Simulation summary

Calculations on barium-doped ZrO2 in the polar Pca2_1 phase, Ba on 6.25% of cation sites with compensating V_O on 3.12% of O sites ((111) film under +2% biaxial strain, one quasirandom Zr30Ba2O62 supercell, lowest of the unconstrained polarization-reversal paths found, 32 f.u. reversed) with LDA (remark: not checked against measurements; the polar phase is strongly distorted) yield a transition-state energy for polarization switching, relative to the initial polar state of 41.5 meV per formula unit.
Calculations on polar Pca2₁ HfO2 with cation-site fractions of 12.5% Sc and 6.25% W (zero stress, single Hf26Sc4W2O64 SQS, lowest-energy unconstrained switching path found, 32 f.u. reversed) with r2SCAN+rVV10 (remark: not checked against measurements) yield a transition-state energy for polarization switching, relative to the initial polar state of 41.4 meV per formula unit.
With r²SCAN, we obtain for wurtzite GaN with 8.33% Li and 16.7% Ti on the cation sublattice (zero stress, single Ga36Ti8Li4N48 SQS, lowest-energy unconstrained switching path found, 48 f.u. reversed) (remark: not checked against measurements) a transition-state energy for polarization switching, relative to the initial polar state of 76.5 meV per formula unit.
Calculations on polar Pca2₁ Hf0.5Zr0.5O2 with cation-site fractions of 3.12% Sr and 3.12% W (cell relaxed to zero stress, single Hf15Zr15SrWO64 SQS, all units switched together via the tetragonal structure) with PBEsol (remark: not checked against measurements; probably an upper bound) yield a transition-state energy for polarization switching, relative to the initial polar state of 42.6 meV per formula unit.
With HSE06 on r2SCAN+rVV10 geometries, we obtain for Sr-doped polar orthorhombic (Pca2_1) HfO2 with Sr on 3.12% of cation sites, compensating vacancies on 1.56% and uncompensated vacancies on 3.12% of the O sites (zero stress, single Hf31SrO61 SQS, lowest-energy unconstrained switching path found, 32 f.u. reversed) (remark: not checked against measurements; may be too high; the saddle is unconfirmed; a path that begins at a vacancy wasn't tried) a transition-state energy for polarization switching, relative to the initial polar state of 55.1 meV per formula unit.
Calculations on polar orthorhombic (Pca21) ZrO2 with Ta on 6.25% of the cation sites and N on 3.12% of the anion sites (stress-free, one quasi-random Zr30Ta2O62N2 cell, uniform polarization reversal with the polar and spacer layers swapping roles) with r²SCAN (remark: not checked against measurements; another path to the same state is lower) yield a transition-state energy for polarization switching, relative to the initial polar state of 67.7 meV per formula unit.
Calculations on calcium-doped Hf0.5Zr0.5O2 in the polar Pca2_1 phase, Ca on 6.25% of cation sites with compensating V_O on 3.12% of O sites ((001) film with ε_xx = ε_yy = +2% in the film plane, one Hf15Zr15Ca2O62 SQS supercell, homogeneous reversal via space group Pbcm, O atoms traversing the cation planes) with HSE06 on r2SCAN+rVV10 geometries (remark: not checked against measurements) yield a transition-state energy for polarization switching, relative to the initial polar state of 174.4 meV per formula unit.
Calculations on polar orthorhombic (Pca21) ZrO2 ((011)-oriented film under +3% epitaxial (biaxial) strain, coherent polarization switching through the tetragonal phase) with HSE06 on r2SCAN+rVV10 geometries (remark: not checked against measurements; the tetragonal structure is distorted) yield a transition-state energy for polarization switching, relative to the initial polar state of 33.2 meV per formula unit.
Calculations on erbium-doped Hf0.5Zr0.5O2 in the polar Pca2_1 phase, Er on 6.25% of cation sites with compensating V_O on 1.56% of O sites ((111) film with ε_xx = ε_yy = +2% in the film plane, one Hf15Zr15Er2O63 SQS supercell, homogeneous reversal via space group Pbcm, O atoms traversing the cation planes) with r²SCAN (remark: not checked against measurements) yield a transition-state energy for polarization switching, relative to the initial polar state of 170.9 meV per formula unit, a ΔE between final and initial polarization states, E_final − E_initial, with dopants kept on their original sites of -2.9 meV per formula unit and a half of the polarisation reversal 2P_s along the c-axis of 71.4 μC/cm².
Calculations on Pca2₁ Hf0.5Zr0.5O2 with 6.25% Sn on the cation sites ((111) film with ε_xx = ε_yy = +2% in the film plane, one Hf15Zr15Sn2O64 SQS supercell, homogeneous reversal via space group Pbcm, O atoms traversing the cation planes) with HSE06 on r2SCAN+rVV10 geometries (remark: not checked against measurements) yield a transition-state energy for polarization switching, relative to the initial polar state of 204.4 meV per formula unit.
With r²SCAN, we obtain for wurtzite ZnS with Cd on 16.7% of the cation sites (stress-free, one quasi-random Zn40Cd8S48 cell, lowest unconstrained path found for polarization reversal in 48 formula units) (remark: not checked against measurements) a transition-state energy for polarization switching, relative to the initial polar state of 76.3 meV per formula unit.
With r²SCAN, we obtain for polar Pca2₁ Hf0.5Zr0.5O2 with cation-site fractions of 3.12% Si and 3.12% Ce (cell relaxed to zero stress, single Hf15Zr15SiCeO64 SQS, all units switched together via the tetragonal structure) (remark: not checked against measurements; the tetragonal structure is distorted) a transition-state energy for polarization switching, relative to the initial polar state of 30.4 meV per formula unit, a ΔE between final and initial polarization states, E_final − E_initial, with dopants kept on their original sites of -4.7 meV per formula unit and a half of the polarisation reversal 2P_s along the c-axis of 46.4 μC/cm².
Calculations on AlN in the wurtzite structure with 25% Mg and 25% Zr cation substitution and with doped and dopant-free cation planes alternating along c (Al24Mg12Zr12N48 cell at zero stress, most favorable ferroelectric switching path found without constraints in 48 formula units) with r²SCAN (remark: not checked against measurements) yield a transition-state energy for polarization switching, relative to the initial polar state of 50.6 meV per formula unit.
Calculations on zirconium-doped wurtzite ZnO (4.17% of the cation sites) with 4.17% compensating cation vacancies (fully relaxed, one Zn44Zr2O48 SQS, uniform switching through the layered hexagonal (P6_3/mmc) structure) with r²SCAN (remark: not checked against measurements) yield a transition-state energy for polarization switching, relative to the initial polar state of 83.6 meV per formula unit, a ΔE between final and initial polarization states, E_final − E_initial, with dopants kept on their original sites of 14.3 meV per formula unit and a half of the polarisation reversal 2P_s along the c-axis of 76.7 μC/cm².
With r2SCAN+rVV10, we obtain for wurtzite Al0.75Sc0.25N:O with 6.25% anion-site substitution and 2.08% of cation sites vacant for charge compensation ((0001) film under +2% biaxial strain, one quasirandom Al35Sc12N45O3 supercell, lowest of the unconstrained polarization-reversal paths found, 48 f.u. reversed) (remark: not checked against measurements) a transition-state energy for polarization switching, relative to the initial polar state of 59.0 meV per formula unit.
With r²SCAN, we obtain for polar Pca2₁ Hf0.5Zr0.5O2 with cation-site fractions of 6.25% Ca and 12.5% Ta (σ = 0, one Hf13Zr13Ta4Ca2O64 SQS supercell, coherent polarization reversal with polar/spacer layer exchange) (remark: not checked against measurements) a transition-state energy for polarization switching, relative to the initial polar state of 47.7 meV per formula unit, a ΔE between final and initial polarization states, E_final − E_initial, with dopants kept on their original sites of 4.8 meV per formula unit and a half of the polarisation reversal 2P_s along the c-axis of 51.0 μC/cm².
With PBEsol, we obtain for calcium-doped Hf0.75Zr0.25O2 in the polar Pca2_1 phase, Ca on 6.25% of cation sites with compensating V_O on 3.12% of O sites (σ = 0, one Hf23Zr7Ca2O62 SQS supercell, coherent polarization reversal with polar/spacer layer exchange) (remark: not checked against measurements) a transition-state energy for polarization switching, relative to the initial polar state of 60.9 meV per formula unit, a ΔE between final and initial polarization states, E_final − E_initial, with dopants kept on their original sites of 45.5 meV per formula unit and a half of the polarisation reversal 2P_s along the c-axis of 46.9 μC/cm².
Calculations on wurtzite Zn0.67Mg0.33O with S on 4.17% of the anion sites (stress-free, one quasi-random Zn32Mg16O46S2 cell, lowest unconstrained path found for polarization reversal in 48 formula units) with r2SCAN+rVV10 (remark: not checked against measurements) yield a transition-state energy for polarization switching, relative to the initial polar state of 60.2 meV per formula unit.
With HSE06 on r2SCAN+rVV10 geometries, we obtain for scandium-doped Hf0.5Zr0.5O2 in the polar Pca2_1 phase, Sc on 12.5% of cation sites with compensating V_O on 3.12% of O sites ((001) film with ε_xx = ε_yy = -2% in the film plane, one Hf14Zr14Sc4O62 SQS supercell, homogeneous reversal via space group Pbcm, O atoms traversing the cation planes) (remark: not checked against measurements; the polar phase is strongly distorted) a transition-state energy for polarization switching, relative to the initial polar state of 185.7 meV per formula unit.
Calculations on polar orthorhombic (Pca21) HfO2 with Y on 6.25% of the cation sites and compensating vacancies on 1.56% of the O sites ((001) film at 0% biaxial strain, one quasi-random Hf30Y2O63 cell, lowest unconstrained path found for polarization reversal in 32 formula units) with r²SCAN (remark: not checked against measurements; the path passes a structure below both polar states) yield a transition-state energy for polarization switching, relative to the initial polar state of 33.6 meV per formula unit.
With r²SCAN, we obtain for La,Y-codoped polar orthorhombic (Pca2_1) HfO2 with La on 3.12% and Y on 3.12% of the cation sites and compensating vacancies on 1.56% of the O sites (σ = 0, one Hf30LaYO63 SQS supercell, coherent polarization reversal with polar/spacer layer exchange) (remark: not checked against measurements; another path to the same state is lower) a transition-state energy for polarization switching, relative to the initial polar state of 66.1 meV per formula unit.
With HSE06 on r2SCAN+rVV10 geometries, we obtain for Nb- and N-doped o-ZrO2 (Pca2₁), Nb on 6.25% of cation sites and N on 3.12% of anion sites (cell relaxed to zero stress, single Zr30Nb2O62N2 SQS, all units switched together via the tetragonal structure) (remark: not checked against measurements) a transition-state energy for polarization switching, relative to the initial polar state of 35.2 meV per formula unit.
Calculations on gadolinium-doped Hf0.5Zr0.5O2 in the polar Pca2_1 phase, Gd on 12.5% of cation sites with compensating V_O on 3.12% of O sites ((001) film under -2% biaxial strain, one quasirandom Hf14Zr14Gd4O62 supercell, lowest of the unconstrained polarization-reversal paths found, 32 f.u. reversed) with LDA (remark: not checked against measurements) yield a transition-state energy for polarization switching, relative to the initial polar state of 46.5 meV per formula unit.
Calculations on erbium-doped ZrO2 in the polar Pca2_1 phase, Er on 6.25% of cation sites with compensating V_O on 1.56% of O sites ((111) film, -2% biaxial strain, Zr30Er2O63 SQS cell, homogeneous polarization switching via the tetragonal phase) with PBEsol (remark: not checked against measurements) yield a transition-state energy for polarization switching, relative to the initial polar state of 26.3 meV per formula unit, a ΔE between final and initial polarization states, E_final − E_initial, with dopants kept on their original sites of 12.6 meV per formula unit and a half of the polarisation reversal 2P_s along the c-axis of 51.4 μC/cm².